We ran HSE06 on orthorhombic K2Li2GeS4 (space group No. 21) and found that its formation energy from the elements is -1.15 eV per atom. When Ba2LaInSe5 (space group Cmc21) is calculated with r2SCAN, the formation energy from the elements is -1.95 eV per atom. When hexagonal PmHBr2 (space group No. 194) is calculated with rev-vdW-DF2, the formation energy from the elements is -1.59 eV per atom. When CaAl2O4 (space group P2/c) is calculated with r2SCAN, the formation energy from the elements is -3.29 eV per atom. Experimentally, CaAl2O4 (orthorhombic) has a formation enthalpy of -2326 kJ/mol, or -3.444 eV/atom. We ran r2SCAN on tetragonal BaRh6P4 (space group No. 139) and found that its formation energy from the elements is -0.97 eV per atom. When trigonal CsGaMo2O8 (space group No. 147) is calculated with r2SCAN, the formation energy from the elements is -2.18 eV per atom. When cubic TlZnF3 (space group No. 221) is calculated with PBE, the formation energy from the elements is -2.09 eV per atom. We ran r2SCAN on orthorhombic Na2Li3AuS3 (space group No. 39) and found that its formation energy from the elements is -1.18 eV per atom. We ran r2SCAN+rVV10 on monoclinic Ca4PbO5 (space group No. 12) and found that its formation energy from the elements is -2.82 eV per atom. We ran PBE on monoclinic NaFeZr2F11 (space group No. 12) and found that its formation energy from the elements is -3.27 eV per atom. When hexagonal VBr3 (space group No. 193) is calculated with r2SCAN+U+rVV10, the formation energy from the elements is -1.01 eV per atom. When VBr3 (R-3) is measured, the formation enthalpy is -433.5 kJ/mol (298 K). When monoclinic CrF2 (space group No. 14) is calculated with r2SCAN+rVV10, the formation energy from the elements is -2.71 eV per atom. Experimentally, it has a formation enthalpy of -186.3 kcal/mol (298 K). When triclinic LiLuAu2Cl6 (space group No. 2) is calculated with r2SCAN, the formation energy from the elements is -1.51 eV per atom. We ran PBE on orthorhombic TbNiSi (space group No. 62) and found that its formation energy from the elements is -0.80 eV per atom. We ran rev-vdW-DF2 on monoclinic AgAuBr2Cl2 (space group No. 15) and found that its formation energy from the elements is -0.36 eV per atom. We ran r2SCAN+rVV10 on Ir2SbS3 (space group P21) and found that its formation energy from the elements is -0.47 eV per atom. We ran vdW-DF-cx on NbSe2F2 (space group C2/m) and found that its formation energy from the elements is -1.73 eV per atom. We ran r2SCAN+rVV10 on orthorhombic CsFePdF6 (space group No. 74) and found that its formation energy from the elements is -2.39 eV per atom. When wurtz-kesterite Li2ZnGeSe4 is calculated with r2SCAN+rVV10, the formation energy from the elements is -0.89 eV per atom. When tetragonal Li7Sn3Te3I7 (space group No. 123) is calculated with r2SCAN+rVV10, the formation energy from the elements is -1.01 eV per atom. When cubic KBaTa2O6 (space group No. 225) is calculated with PBE, the formation energy from the elements is -2.79 eV per atom. We ran r2SCAN on cubic LuUIr2 (space group No. 225) and found that its formation energy from the elements is -0.73 eV per atom. We ran r2SCAN on monoclinic Ca2CoAlO5 (space group No. 5) and found that its formation energy from the elements is -2.72 eV per atom. We ran HSE06+D3 on tetragonal SrPbI2F2 (space group No. 129) and found that its formation energy from the elements is -2.33 eV per atom. We ran r2SCAN+U on orthorhombic Li2VO3 (space group No. 70) and found that its formation energy from the elements is -2.46 eV per atom. When CaMg2P2 (space group P-3m1) is calculated with r2SCAN, the formation energy from the elements is -1.15 eV per atom. We ran PBE on cubic PbTiO3 and found that its formation energy from the elements is -2.27 eV per atom. In experiments on PbTiO3 (macedonite, P4mm), the formation enthalpy is -1198.7 kJ/mol (298.15 K). We ran r2SCAN on rhombohedral HBO2 (space group No. 146) and found that its formation energy from the elements is -1.96 eV per atom. When HBO2 (phase not stated) is measured, the formation enthalpy is -794.25 kJ/mol (298.15 K). When orthorhombic VMo2Si6 (space group No. 69) (spin polarization neglected) is calculated with r2SCAN, the formation energy from the elements is -0.44 eV per atom. We ran r2SCAN on triclinic AgCa2F7 (space group No. 2) and found that its formation energy from the elements is -2.97 eV per atom. When rhombohedral Mg2Ni3O5 (space group No. 166) is calculated with r2SCAN, the formation energy from the elements is -1.89 eV per atom. We ran r2SCAN on rhombohedral Mn6GeSbO12 (space group No. 146) and found that its formation energy from the elements is -1.90 eV per atom.